Computed values

## CaF2 (space group Fm-3m), Re on Ca's site
DFT-HSE06 results
closest rhenium–fluorine distance, charge state +4: 1.91 Å
Re off-site displacement, q = +4: 0.03 Å
closest rhenium–fluorine distance, charge state +3: 2.00 Å
Re off-site displacement, q = +3: 0.01 Å
closest rhenium–fluorine distance, charge state +2: 2.07 Å
Re off-site displacement, q = +2: 0.00 Å